formula  space group  theory  calculated Eg^SOC [eV]
bismuth indium telluride (BiInTe₂)  R3̄m  HSE06  0.15